Computed values

rocksalt AgCl [Fm-3m] | optB88-vdW | theoretical bandgap energy: 1.14 eV; vs measured: band gap = 3.2 eV (rock-salt, 300 K, indirect)